r²SCAN predicts that YNi4Cu8 (space group I4/mmm) has a reflectance at a wavelength of 450 nm of 58 %, a reflectance at a wavelength of 550 nm of 59 %, a reflectance at a wavelength of 633 nm of 58 % and a reflectance at a wavelength of 650 nm of 59 %.
r²SCAN gives Mg2Ga7 (space group P-31m) a reflectance at a wavelength of 450 nm of 82 %, a reflectance at a wavelength of 550 nm of 77 %, a reflectance at a wavelength of 633 nm of 80 % and a reflectance at a wavelength of 650 nm of 80 %.
r²SCAN gives Sr3Pd4Al4 (space group Immm) a reflectance at a wavelength of 450 nm of 48 %, a reflectance at a wavelength of 550 nm of 49 %, a reflectance at a wavelength of 633 nm of 59 % and a reflectance at a wavelength of 650 nm of 60 %.
r²SCAN predicts that Pd4Sn3Ge (space group Pm) has a reflectance at a wavelength of 450 nm of 59 %, a reflectance at a wavelength of 550 nm of 59 %, a reflectance at a wavelength of 633 nm of 61 % and a reflectance at a wavelength of 650 nm of 60 %.
r²SCAN gives Sc5Ir6Ga (space group Immm) a reflectance at a wavelength of 450 nm of 36 %, a reflectance at a wavelength of 550 nm of 52 %, a reflectance at a wavelength of 633 nm of 58 % and a reflectance at a wavelength of 650 nm of 59 %.
r²SCAN predicts that BaPd2Sn (space group Pmmn) has a reflectance at a wavelength of 450 nm of 37 %, a reflectance at a wavelength of 550 nm of 54 %, a reflectance at a wavelength of 633 nm of 60 % and a reflectance at a wavelength of 650 nm of 60 %.
r²SCAN predicts that Y3Ni8Ga (space group R3m) has a reflectance at a wavelength of 450 nm of 51 %, a reflectance at a wavelength of 550 nm of 56 %, a reflectance at a wavelength of 633 nm of 59 % and a reflectance at a wavelength of 650 nm of 58 %.
r²SCAN gives Ir3Ga2S2 (space group R-3m) a reflectance at a wavelength of 450 nm of 44 %, a reflectance at a wavelength of 550 nm of 47 %, a reflectance at a wavelength of 633 nm of 55 % and a reflectance at a wavelength of 650 nm of 55 %.
r²SCAN predicts that Ti2Ni4Ga3 (space group C2/m) has a reflectance at a wavelength of 450 nm of 53 %, a reflectance at a wavelength of 550 nm of 50 %, a reflectance at a wavelength of 633 nm of 49 % and a reflectance at a wavelength of 650 nm of 48 %.
r²SCAN predicts that Y2Pt6GaB (space group R-3m) has a reflectance at a wavelength of 450 nm of 56 %, a reflectance at a wavelength of 550 nm of 54 %, a reflectance at a wavelength of 633 nm of 53 % and a reflectance at a wavelength of 650 nm of 52 %.
r²SCAN predicts that HfZrB4 (space group Pmmm) has a reflectance at a wavelength of 450 nm of 51 %, a reflectance at a wavelength of 550 nm of 52 %, a reflectance at a wavelength of 633 nm of 53 % and a reflectance at a wavelength of 650 nm of 54 %.
r²SCAN gives Rh a reflectance at a wavelength of 450 nm of 77 %, a reflectance at a wavelength of 550 nm of 82 %, a reflectance at a wavelength of 633 nm of 84 % and a reflectance at a wavelength of 650 nm of 83 %.
r²SCAN gives VP (space group Pnma) a reflectance at a wavelength of 450 nm of 41 %, a reflectance at a wavelength of 550 nm of 46 %, a reflectance at a wavelength of 633 nm of 53 % and a reflectance at a wavelength of 650 nm of 55 %.
r²SCAN gives TaNb2Pd (space group Cmmm) a reflectance at a wavelength of 450 nm of 56 %, a reflectance at a wavelength of 550 nm of 63 %, a reflectance at a wavelength of 633 nm of 67 % and a reflectance at a wavelength of 650 nm of 66 %.
r²SCAN predicts that TaRh3 (space group R-3m) has a reflectance at a wavelength of 450 nm of 62 %, a reflectance at a wavelength of 550 nm of 54 %, a reflectance at a wavelength of 633 nm of 52 % and a reflectance at a wavelength of 650 nm of 52 %.
r²SCAN gives Y3ZnGa3Ge2 (space group P-62m) a reflectance at a wavelength of 450 nm of 59 %, a reflectance at a wavelength of 550 nm of 55 %, a reflectance at a wavelength of 633 nm of 54 % and a reflectance at a wavelength of 650 nm of 54 %.
r²SCAN+rVV10 gives CuAuBi (space group P-3m1) a reflectance at a wavelength of 450 nm of 66 %, a reflectance at a wavelength of 550 nm of 71 %, a reflectance at a wavelength of 633 nm of 75 % and a reflectance at a wavelength of 650 nm of 75 %.
r²SCAN predicts that BaAu2Zn2In (space group P-3m1) has a reflectance at a wavelength of 450 nm of 68 %, a reflectance at a wavelength of 550 nm of 63 %, a reflectance at a wavelength of 633 nm of 63 % and a reflectance at a wavelength of 650 nm of 64 %.
r²SCAN+rVV10 gives HfTe2 (space group R-3m) a reflectance at a wavelength of 450 nm of 21 %, a reflectance at a wavelength of 550 nm of 44 %, a reflectance at a wavelength of 633 nm of 54 % and a reflectance at a wavelength of 650 nm of 55 %.
r²SCAN predicts that LaNi3PdB (space group P6/mmm) has a reflectance at a wavelength of 450 nm of 52 %, a reflectance at a wavelength of 550 nm of 58 %, a reflectance at a wavelength of 633 nm of 53 % and a reflectance at a wavelength of 650 nm of 52 %.
r²SCAN gives CaZrAs (space group I4/mmm) a reflectance at a wavelength of 450 nm of 31 %, a reflectance at a wavelength of 550 nm of 38 %, a reflectance at a wavelength of 633 nm of 37 % and a reflectance at a wavelength of 650 nm of 39 %.
r²SCAN predicts that Ti2Ni5Pt (space group Pbam) has a reflectance at a wavelength of 450 nm of 68 %, a reflectance at a wavelength of 550 nm of 65 %, a reflectance at a wavelength of 633 nm of 67 % and a reflectance at a wavelength of 650 nm of 68 %.
r²SCAN predicts that La2Pt3 (space group Fdd2) has a reflectance at a wavelength of 450 nm of 52 %, a reflectance at a wavelength of 550 nm of 51 %, a reflectance at a wavelength of 633 nm of 52 % and a reflectance at a wavelength of 650 nm of 52 %.
r²SCAN predicts that Pt5Zn4Ga (space group P4/mmm) has a reflectance at a wavelength of 450 nm of 48 %, a reflectance at a wavelength of 550 nm of 54 %, a reflectance at a wavelength of 633 nm of 59 % and a reflectance at a wavelength of 650 nm of 59 %.